Simulation summary

| Compound | Space group | Theory | Highest phonon frequency ω_max [cm⁻¹] | Mean phonon frequency [cm⁻¹] | Debye temperature from the mean phonon frequency [K] | Largest phonon DOS gap [cm⁻¹] | Vibrational zero-point energy [meV atom⁻¹] | Specific heat cv at 298 K [J g⁻¹ K⁻¹] |
|---|---|---|---|---|---|---|---|---|
| Cu2Al3 | P-3m1 | DFT-r2SCAN | 369 | 220 | 423 | 9 | 41.0 | 0.540 |